Calculated properties

Calculations on an inhibitor layer of pinacolborane (bound by HBpin → HBpin*) on pristine TiN(100) (supercell area of 1.78 nm²) with RPBE//r2SCAN+rVV10 (remark: r2SCAN+rVV10 missed its lab check on layers' densities and losses; its electronic state is in doubt) yield a saturation coverage, until sites run out or further molecules gain over 0.5 eV less than the first of 2.2 molecules per nm². With r2SCAN+rVV10, we obtain for an inhibitor layer of p-toluidine (bound by toluidine + OH* → C7H8N* + H2O) on OH-terminated amorphous HfO2 (6.7 OH nm⁻²) (supercell area of 1.19 nm²) (remark: this method missed its lab check on layers' densities and losses; one patch of a glass that a learned potential made; the full layer is unfavourable at 200 °C and 100 Pa) a saturation coverage, until sites run out or further molecules gain over 0.5 eV less than the first of 4.2 molecules per nm². With optB88-vdW//r2SCAN+rVV10, we obtain for an inhibitor layer of aniline (bound by aniline → C6H6N* + ½ H2) on W(110), with half a layer of O in threefold hollows (2×1) (1.70 nm² cell) (remark: r2SCAN+rVV10 missed its lab check on layers' densities and losses) a saturation coverage, until sites run out or further molecules gain over 0.6 eV less than the first of 3.5 molecules per nm².